Simulation summary

| Formula | Case | Method | Remark | Result |
|---|---|---|---|---|
| the reaction Si3H8* → SiH3SiH2SiH2* + H* on Si-terminated NbSi2(10-12) precovered with 16.9 Nb per nm² | 1.53 nm² cell | harmonic transition-state theory on r2SCAN+rVV10//rev-vdW-DF2 | the same calculation in rev-vdW-DF2 missed its lab check on clean surfaces' barriers; the surface itself rearranges; the layer rearranges into a lower form than its reference; an adsorbed state may be short-lived; the layer is metastable; no saddle, as the path falls straight to the products; may be too fast, as any rise to the separated fragments isn't counted; a reactant or product has no intact minimum; further bonds break past the saddle | 300 °C reverse rate constant per site at unit coverages, log10(k/s⁻¹) -10.6 |
| conversion of adsorbed Pt(CH₂CHCH₂)₂ and adsorbed oxygen into adsorbed Pt(CH₂CHCH₂)(CH₂CHCH) and adsorbed OH on Pt(111) | - | RPBE//rev-vdW-DF2 | this method puts whole depositions too far uphill | ΔE_rxn (species adsorbed separately) 0.00 eV |
| bare Ta(110) surface | N atom (bonded to 5 Ta of the surface) of reacted NF3 (split into N (on Ta) and 3 × F (on Ta)), surface coverage 0.81 nm⁻² | r2SCAN on r2SCAN+rVV10 geometries | other products may be lower | ground-state Bader charge of N -1.70 e; final-state Bader charge of N, including the core-hole charge -1.40 e; adsorbate's uptake of Bader electrons in response to core ionisation (overstates the charge transfer) 0.70 |
| bare InAs(110) | etch step *InF + F2(g) → *InF-F + F (on 1 As), where F is shared with In (F2 splitting its F-F bond; once the site has reacted with 1 F2), 1.57 nm² cell | RPBE//r2SCAN+rVV10 | not checked against measurements; a barrierless path may exist; a higher saddle may lie on the way; a lower path may exist; the saddle covers only a later part of the step; the saddle covers only part of the step | reverse activation barrier, Ea,rev 0.01 eV |